First-principles data

With LDA, we obtain for a (010) slab of Mg$_{2}$BN$_{2}$Br (space group C2/c, No. 15) (9.9 Å slab) an electron affinity of 3.12 eV.
With HSE12s, we obtain for Pb$_\text{Hf}$ in 1T-hafnium ditelluride (1 of 9 replaced) a density of states within about 0.4 eV of the Fermi energy of 0.270 states/eV per atom.
With GGA-PBEsol, we obtain for Ti$_{2}$Ir (space group I4/mmm, No. 139) an incompressibility of 197 GPa.
Calculations on neutral V$_\text{P}$ in BaScP$_{2}$O$_{8}$ (space group P$\bar{3}$m1, No. 164) (36 atoms per supercell) with r²SCAN yield a density of states within about 0.4 eV of the Fermi energy of 0.554 states/eV per atom.